{"formula": "amorphous form of InGaZnO₄", "case": "O atom (bonded to 2 Ga and 1 Zn; 3.53 Å from the defect) at interstitial H (charge +1; as a hydroxyl; nearest metals Ga at 2.5 Å, Zn at 2.5 Å, Zn at 2.5 Å, Zn at 2.6 Å and Ga at 3.0 Å)", "xc": "LAK on r2SCAN geometries", "remark": "such values missed their lab check; a learned potential made the glass", "¹⁷O quadrupolar coupling constant C_Q [MHz]": 4.81}